Calculations on an O vacancy (1.4 Å outside the electrode's outer plane that the polarization points away from; nearest its centre are Ti at 2.0 Å, Hf at 2.1 Å and Ti at 2.2 Å) in a stack of TiN(111)/o-Hf0.5Zr0.5O2/TiN(111) capacitor with PBEsol on r2SCAN geometries (remark: atoms' shifts narrowly missed their lab check; one small model of the interface; the stack's own moments are left out) yield a defect-induced O 1s BE shift without final-state effects (mean of 2 atoms 2.9 Å from the defect center) of 0.11 eV, an initial-state N 1s binding energy shift due to the defect, for a single atom 2.9 Å from the defect centre of -0.01 eV, a defect-induced N 1s BE shift without final-state effects (mean of 2 atoms 3.1 Å from the defect center) of -0.08 eV, an initial-state O 1s binding energy shift due to the defect, for a single atom 3.4 Å from the defect centre of -0.01 eV, an initial-state Ti 2p binding energy shift due to the defect, for a single atom 3.5 Å from the defect centre of 0.02 eV and an initial-state Hf 4f binding energy shift due to the defect, for a single atom 3.6 Å from the defect centre of -0.03 eV.

Calculations on the reaction SiHCl3* → SiHCl2* + Cl* on Si-terminated C54-TiSi2(111) precovered with 5.9 I per nm² (1.36 nm² cell) with harmonic transition-state theory on RPBE//rev-vdW-DF2 (remark: the surface itself rearranges; an adsorbed state may be short-lived; the layer has a lower arrangement that the search missed; only an estimate, as no saddle converged) yield a log10 of the backward rate constant in site⁻¹ s⁻¹ at 300 °C and unit coverages of 0.5.

Calculations on inward diffusion of F at the Si/Ti-terminated TiSi(210) surface (axes b < c < a, the most weakly bound atom of an adsorbed layer of 5.1 F atoms/nm² (5 per cell), with the others left on the surface, from its most stable site up to 2.15 Å deep to that 2.15 to 4.3 Å deep) with r2SCAN+rVV10 on rescaled rev-vdW-DF2 geometries (remark: not checked against measurements) yield an overall electronic energy barrier (w/o ZPVE) of 1.69 eV.

Calculations on decohesion between adjacent (10-10) planes in LiNbO3 (R3c) (LiNbO3-type structure, cut between atomic planes 1.13 Å apart, with O outermost on both sides) with r2SCAN (remark: not checked against measurements; a lower magnetic state may have been missed; a lower structure may be missing; may depend on the slab's thickness) yield a relaxed work of separation W_sep in the 1×1 surface cell (both surfaces combined) of 2.39 J m-2.

Calculations on Mg randomly substituted for Rh in Rh (Fm-3m) (2.9 per 100 lattice sites) with r2SCAN on PBEsol geometries yield a N(EF) of 1.1 states/(eV atom).

Calculations on a C atom (bonded to 3 H and N; C-N 1.49 Å; one of 7 alike) of intact adsorbed Sn(NMe2)4 on clean β-Si3N4(0001) surface (coverage 0.67 per nm²) with r2SCAN ΔSCF on r2SCAN+rVV10 geometries (remark: its lab check passed, but had no case like this; the surface is metastable, as it has a lower form) yield a binding energy Eb of the carbon 1s level with respect to the vacuum level of the surface without adsorbates (calibrated to one measured line) of 291.53 eV.

With HSE06, we obtain for I substituting for Te in BiSbTe3 (P2/m) (an ordered alloy, on the 2n site with 1 Sb + 2 Bi neighbours at a mean 3.04 Å) a d_min(I–Bi), q = +1 of 3.24 Å and an I off-site displacement, q = +1 of 0.05 Å.

With LAK on r2SCAN geometries, we obtain for an O atom (bonded to 2 Ga and 1 Zn; 3.10 Å from the defect) at an O vacancy (charge +2; the missing O was bonded to 4 Zn; nearest metals Zn at 2.2 Å, Zn at 2.5 Å, Zn at 2.6 Å, Ga at 3.3 Å and Ga at 3.6 Å) in In-Ga-Zn oxide (amorphous, 1:1:2 metal atomic ratio) (remark: such values missed their lab check; a learned potential made the glass) a nuclear quadrupole coupling constant C_Q of ¹⁷O of 4.99 MHz.

Calculations on the reaction Al(N(CH3)2)(dmap)* → Al(N(CH3)2)* + dmap* on Al/Cu-terminated θ-CuAl2(101) (dmap: 1-dimethylamino-2-propoxide) with RPBE//rev-vdW-DF2 (remark: DFT didn't follow the whole path) yield a forward activation barrier from the adsorbed reactant of 1.11 eV.

Calculations on Sb diffusion by exchange with a vacancy in RuSi (Pm-3m) (starting from Sb on Ru's site and a vacancy of Ru, whose lowest pair has Sb moved to Si's site, rich limits set by the pure elements or spontaneous vacancies, ignoring other compounds) with r2SCAN (remark: this method missed its lab check; may not be converged with the cell's size; an upper bound; diffusion in real samples may be far faster) yield an activation energy for diffusion including vacancy formation in the ruthenium-rich limit of 3.41 eV and an activation energy for diffusion including vacancy formation in the silicon-rich limit of 3.14 eV.

With PBEsol on HSE06 geometries, we obtain for an yttrium–oxygen divacancy (Vac_Y–Vac_O) in bixbyite Y2O3 (charge 0, spin 1/2, on the Y site with 6 O at a mean 2.28 Å, about C1 symmetry, nucleus: O with 3 Y at 2.12 to 2.22 Å, 3.28 Å from the atom with the most spin) (remark: this charge is never the stable one; the sign means little, as η is near 1) a ¹⁷O NQCC of -2.01 MHz.

With r2SCAN, we obtain for an O atom (bonded to 2 In and 2 Zn; 2.74 Å from the defect) at an O vacancy holding one H (charge +1; as H on metal; the missing O was bonded to 3 In and 1 Zn; nearest metals Zn at 2.0 Å, In at 2.3 Å, In at 2.4 Å, In at 2.8 Å and In at 2.8 Å) in In-Ga-Zn oxide (amorphous, 5:1:6 metal atomic ratio) (remark: not checked against measurements; a learned potential made the glass; without the cell's charged background, about 0.2 eV higher per unit of positive charge; with the core hole its sign may differ) an initial-state oxygen 1s core-electron binding energy minus its mean value in the film without defects of -0.55 eV and an O 1s BE shift (initial state only, same atom, defective minus pristine) of -0.09 eV.